First-principles data

Task: estimate the HLE16 result for substitutional Bi on the Te site (next to 1 Cd, 1 Hg and 2 Mg) in ordered Mg0.5Cd0.25Hg0.25Te (space group Amm2, orthorhombic) (1-in-16 replacement) (remark: doubtful).
Answer: net spin moment of the cell 0.998 μB